{"compound": "trigonal Ge5Si7", "space_group": "P3m1", "system": "(10-10) biaxial strain, ε = -1%", "method": "PET-OMat-S (machine-learned potential)", "energy difference ΔE with respect to the unstrained lattice [meV/atom]": 2.386, "average in-plane stress (tensile positive) [GPa]": -1.758}
{"compound": "tetragonal YOCl", "space_group": "P4/nmm", "system": "shear strain of +3.38% between the [001] and [100] directions", "method": "DFT-LDA", "energy difference ΔE with respect to the unstrained lattice [meV/atom]": 2.017, "shearing stress (τ) [GPa]": 1.205}